1. 2H-moly disulfide (P6₃/mmc), Se_S defect, 2H polytype, at the measured lattice, charge 0: r²SCAN (remark: such values missed their lab check, which had only other elements) initial-state Mo 3d binding-energy shift from the perfect crystal (mean over 3 atoms 2.5 Å from the defect's centre) -0.06 eV, initial-state S 2p binding-energy shift from the perfect crystal (mean over 7 atoms 3.2 Å from the defect's centre) 0.00 eV, initial-state S 2p binding-energy shift from the perfect crystal (mean over 3 atoms 3.4 Å from the defect's centre) 0.02 eV, initial-state Mo 3d binding-energy shift from the perfect crystal (mean over 2 atoms 4.0 Å from the defect's centre) -0.01 eV, initial-state S 2p binding-energy shift from the perfect crystal (mean over 2 atoms 4.6 Å from the defect's centre) -0.02 eV